Computed values

Within PBEsol+D3(BJ), the (10-10) surface plane of ordered ZnS₀.₅Se₀.₅ (No. 186) (10.3 Å thick) (remark: doubtful: it includes the strain energy of another functional's geometry) is found to have an E_surf of 0.73 J/m2.
Within MACE-MPA-0+D3(BJ) (machine-learned potential), the (11-20) surface plane of ordered Cd₀.₅Mg₀.₅Te (No. 156) (7.0 Å thick) is found to have an E_surf of 0.38 J/m2.
Within PET-OMat-S (machine-learned potential), the (100) surface plane of ordered W₀.₅Mo₀.₅ (No. 65) (11.1 Å thick) is found to have an E_surf of 3.56 J/m2.
Within RPBE, the (010) surface of Ti2CSi (Pmc21) (9.4 Å film) (remark: doubtful: it includes the strain energy of another functional's geometry) is found to have an E_surf of 1.82 J/m2.
The (10-10) surface plane of hafnium zirconium tantalum nitride (Hf₂ZrTa₃N₆) (No. 189) (13.7 Å thick) was studied in PET-OMat-S (machine-learned potential), where its E_surf equals 2.13 J/m2.
Within DFT-PBEsol, the (010) surface plane of indium gallium aluminum nitride (InGaAlN₃) (No. 8) (4.9 Å thick) is found to have an E_surf of 1.92 J/m2.
The (10-10) surface of ZrTi2C3 (P-3m1) (8.2 Å film) was studied in DFT-r2SCAN (remark: doubtful: it includes the strain energy of another functional's geometry), where its E_surf equals 4.12 J/m2.
The (11-20) surface plane of strontium cadmium tin hydride (SrCdSnH₂) (No. 156) (11.9 Å thick) was studied in DFT-r2SCAN, where its E_surf equals 0.55 J/m2.
Within DFT (LDA), the (100) surface of Pd2Au3Ag (C2/m) (4.6 Å film) (remark: doubtful: it includes the strain energy of another functional's geometry) is found to have an E_surf of 1.62 J/m2.
The (11-20) surface plane of cadmium mercury beryllium sulfide (CdHgBe₂S₄) (No. 156) (7.5 Å thick) was studied in DFT-PBEsol, where its E_surf equals 0.15 J/m2.
The (11-20) surface of Pb3C2Ge (P3m1) (4.0 Å film) was studied in DFT-r2SCAN (remark: doubtful: it includes the strain energy of another functional's geometry), where its E_surf equals 0.62 J/m2.
The (010) surface plane of Sn₂Ge₃S₂Te₃ (No. 8) (6.2 Å thick) was studied in PET-MAD-S 1.6 (machine-learned potential), where its E_surf equals 0.41 J/m2.
The (100) surface plane of Nb-Mo compound Nb₂Mo₃ (No. 12) (19.4 Å thick) was studied in rev-vdW-DF2, where its E_surf equals 3.19 J/m2.
The (010) surface plane of ordered MnP₀.₅As₀.₅ (No. 26) (17.7 Å thick) was studied in DFT-PBEsol, where its E_surf equals 2.25 J/m2.
Within DFT-r2SCAN, the (100) surface of MgAg3 (I4/mmm) (8.1 Å film) (remark: doubtful: it includes the strain energy of another functional's geometry) is found to have an E_surf of 1.01 J/m2.
The (11-20) surface plane of hafnium tantalum oxide (HfTa₂O₆) (No. 164) (3.6 Å thick) was studied in DFT-PBEsol, where its E_surf equals 0.75 J/m2.